DFT results

[DFT-r2SCAN] tetragonal zirconium oxysulfide: elastic modulus C33 = 287.7 GPa, elastic modulus C44 = 96.23 GPa, isotropic Poisson ratio (VRH) = 0.278, longitudinal wave velocity of the polycrystalline aggregate = 7.379 km/s, v_t (polycrystal) = 4.091 km/s, Debye temperature from elastic wave velocities = 565.9 K
[DFT-PBEsol] intermetallic Ti₃MoNi₂ in P4/mmm, No. 123: elastic modulus C33 = 261.8 GPa, elastic modulus C44 = 42.37 GPa, direction-averaged ω_p = 4.338 eV, in-plane Drude plasma frequency = 4.613 eV, intraband plasma energy for polarisation parallel to the c axis = 3.727 eV, ρ × λ (directional average) = 8.351 10⁻¹⁶ Ω m²
[DFT-PBEsol] indium phosphide (InP) in P4₂/mnm, No. 136: elastic modulus C33 = 118.8 GPa, elastic modulus C44 = 23.98 GPa, isotropic Poisson ratio (VRH) = 0.345, theoretical Vickers hardness (H_v, empirical model) = 3.198 GPa, longitudinal wave velocity of the polycrystalline aggregate = 4.448 km/s, v_t (polycrystal) = 2.166 km/s [experiment: InP (F-43m): microindentation hardness = 4.1 GPa; InP (zincblende, F-43m): Poisson's ratio = 0.369 (300 K, stress and strain within {111} plane; derived from measured elastic constants, ultrasonic wave velocity), longitudinal speed of sound = 5.13 km/s (300 K), transverse speed of sound = 3.1 km/s (300 K)]
[DFT-HSE06] intermetallic Zr₂Ti₃Ir in R3̄m, No. 166: elastic modulus C33 = 238.9 GPa, elastic modulus C44 = 51.73 GPa, isotropic Poisson ratio (VRH) = 0.324, longitudinal wave velocity of the polycrystalline aggregate = 5.312 km/s, v_t (polycrystal) = 2.709 km/s, Debye temperature from elastic wave velocities = 343.5 K
[DFT-HSE06] HfTaNb2Ge2 in I4mm: elastic modulus C33 = 356.6 GPa, elastic modulus C44 = 54.06 GPa, isotropic Poisson ratio (VRH) = 0.336
[DFT-PBEsol] intermetallic Nb₅Mo₃ in P4/mmm, No. 123: elastic modulus C33 = 354.9 GPa, elastic modulus C44 = 48.52 GPa, isotropic Poisson ratio (VRH) = 0.356, longitudinal wave velocity of the polycrystalline aggregate = 5.731 km/s, v_t (polycrystal) = 2.713 km/s, Debye temperature from elastic wave velocities = 356.4 K
[DFT-HSE06] intermetallic LaAg₂Al₃ in P6/mmm, No. 191: elastic modulus C33 = 168.6 GPa, elastic modulus C44 = 58.42 GPa, isotropic Poisson ratio (VRH) = 0.243, longitudinal wave velocity of the polycrystalline aggregate = 5.076 km/s, v_t (polycrystal) = 2.958 km/s, Debye temperature from elastic wave velocities = 360.1 K
[DFT-PBEsol] intermetallic Hf₂V₃Mn in R3̄m, No. 166: elastic modulus C33 = 253.5 GPa, elastic modulus C44 = 45.07 GPa, isotropic Poisson ratio (VRH) = 0.378, longitudinal wave velocity of the polycrystalline aggregate = 4.814 km/s, v_t (polycrystal) = 2.132 km/s, Debye temperature from elastic wave velocities = 289.7 K
[DFT-PBEsol] intermetallic Nb₅Mo in P4/mmm, No. 123: elastic modulus C33 = 288.7 GPa, elastic modulus C44 = 27.86 GPa, direction-averaged ω_p = 7.765 eV, in-plane Drude plasma frequency = 8.021 eV, intraband plasma energy for polarisation parallel to the c axis = 7.227 eV, ρ × λ (directional average) = 5.230 10⁻¹⁶ Ω m²
[DFT-PBEsol] Y₃AsBi₂ in P3̄m1, No. 164: elastic modulus C33 = 100.4 GPa, elastic modulus C44 = 56.41 GPa, isotropic Poisson ratio (VRH) = 0.263, longitudinal wave velocity of the polycrystalline aggregate = 3.937 km/s, v_t (polycrystal) = 2.233 km/s, Debye temperature from elastic wave velocities = 243.5 K
[HISS] Ba2NiPt2 in P-3m1: elastic modulus C33 = 30.13 GPa, elastic modulus C44 = 1.98 GPa, frequency of the highest optical mode at Γ in the computed cell = 218.1 cm⁻¹, energy of mixing ΔE_mix (reference states: Ba₂Ni₃ and Ba₂Pt₃, both in space group P3̄m1) = -34.71 meV per atom, isotropic Poisson ratio (VRH) = 0.301
[DFT-r2SCAN] Ti₃C₂N in P3̄m1, No. 164: elastic modulus C33 = 561.8 GPa, elastic modulus C44 = 210.2 GPa, isotropic Poisson ratio (VRH) = 0.194, longitudinal wave velocity of the polycrystalline aggregate = 10.47 km/s, v_t (polycrystal) = 6.451 km/s, Debye temperature from elastic wave velocities = 986.5 K